{"formula": "antiperovskite Co3FeN", "case": "[110] axis strained by +2.4%, remaining dimensions unchanged", "xc": "DFT-LDA", "density of states within about 0.2 eV of the Fermi level [states/eV per atom]": 0.878, "spin polarisation near the Fermi level [%]": -67.16, "largest spin moment on one atom [μB]": 3.004}
{"formula": "intermetallic Co3PdNi4", "sg": "C2/m, no. 12", "xc": "DFT (PBEsol)", "shortest distance from Co to its first shell of neighbours [Å]": 2.409, "longest distance from Co to its first shell of neighbours [Å]": 2.627}
{"formula": "intermetallic Ba3Bi2", "sg": "R-3c, no. 167", "xc": "r2SCAN meta-GGA", "hole mass (harmonic mean over directions) [m_e]": 1.007}
{"formula": "scheelite SrWO4", "sg": "I41/a", "case": "+1.5% shear strain between [001] and [100]", "xc": "vdW-DF", "calculated smallest direct gap [eV]": 4.238}
{"formula": "magnesium scandium oxide (Mg2Sc6O)", "sg": "Fm-3m, no. 225", "case": "(001) plane strained biaxially by -1.2%", "xc": "BEEF-vdW", "volume [Å³/atom]": 20.7}
{"formula": "intermetallic Y2IrCo3", "sg": "R-3m, no. 166", "xc": "DFT (PBEsol)", "remark": "doubtful: it relaxed to a cell whose proportions differ from the given one's by over 8%", "density of states within about 0.2 eV of the Fermi level [states/eV per atom]": 1.225, "spin polarisation near the Fermi level [%]": -28.91, "largest spin moment on one atom [μB]": 0.743}
{"formula": "Ni3AgCuGa3", "sg": "Pmm2", "case": "+1.5% biaxial strain in the (100) plane, other dimensions held", "xc": "r2SCAN meta-GGA", "mean distance to the nearest neighbour [Å]": 2.475, "shortest distance from Ga to its first shell of neighbours [Å]": 2.447, "longest distance from Ga to its first shell of neighbours [Å]": 2.895}
{"formula": "BiTe", "sg": "Fm-3m", "case": "+0.75% biaxial strain in the (001) plane", "xc": "r2SCAN meta-GGA", "calculated band gap [eV]": 0.00}
{"formula": "NiAs-type SnIr", "sg": "P6_3/mmc, no. 194", "case": "(11-20) plane strained biaxially by +1.5%", "xc": "AM05", "density of states within about 0.2 eV of the Fermi level [states/eV per atom]": 0.394, "mean Fermi velocity [10⁵ m/s]": 7.756}
{"formula": "Sc6TaO12", "sg": "R-3", "xc": "SevenNet-l3i5 (machine-learned potential)", "elastic constant C44 [GPa]": 61.48, "Poisson's ratio (Hill average)": 0.334, "longitudinal speed of sound in a polycrystal [km/s]": 6.716, "transverse speed of sound in a polycrystal [km/s]": 3.354, "elastic Debye temperature [K]": 493.3}
{"formula": "C4H2N2Se4", "sg": "P2_1/c, no. 14", "case": "under 4.5 GPa pressure", "xc": "rVV10", "density of states within about 0.4 eV of the Fermi level [states/eV per atom]": 0.293}
{"formula": "intermetallic FeRh4CuGa2", "sg": "P4/mmm, no. 123", "xc": "r2SCAN meta-GGA", "magnetic moment [μB/atom]": 0.61}
{"formula": "lithium samarium silver phosphide (LiSmAg2P2)", "sg": "P-3m1, no. 164", "xc": "BEEF-vdW", "remark": "doubtful: it includes the strain energy of another functional's geometry", "formation energy [eV/atom]": -0.55}
{"formula": "magnesium scandium tin nitride (MgSc2SnN4)", "sg": "Pmm2, no. 25", "xc": "TM", "hole mass (harmonic mean over directions) [m_e]": 0.283}
{"formula": "Cs4CrS4", "sg": "I-42m", "xc": "DFT (PBEsol)", "volume [Å³/atom]": 35.3}
{"formula": "GeC2As4", "sg": "Pn-3m", "xc": "PET-OMat-S (machine-learned potential)", "formation energy [eV/atom]": 1.57}